Simulation summary

Formula  Symmetry  System  Functional  Remark  Donor ionization energy (+1/0) [eV]
wurtzite ZnO  P63mc  Pm on Zn's site  hybrid DFT (HSE06)  further charges may be stable; 4f levels left out  0.03
β-SiC  -  sodium interstitial defect  r2SCAN with HSE06 band edges  -  0.04